According to DFT-HSE06, orthorhombic Rb4Li2BiSb [Amm2] (remark: without LO-TO splitting) has a maximum zone-center phonon frequency (no LO-TO splitting) of 425 cm^-1.